Simulation summary

ordered LaLuTeSe0.5S0.5 (space group P2/m) | LDA (remark: doubtful: it includes the strain energy of another functional's geometry) | La4Te2SeS–Lu4Te2SeS mixing energy (P2/m endmembers as reference) 73.62 meV per atom
LuLa3Te2SeS (space group Pm) | LDA (remark: doubtful: it includes the strain energy of another functional's geometry) | La4Te2SeS–Lu4Te2SeS mixing energy (P2/m endmembers as reference) 13.80 meV per atom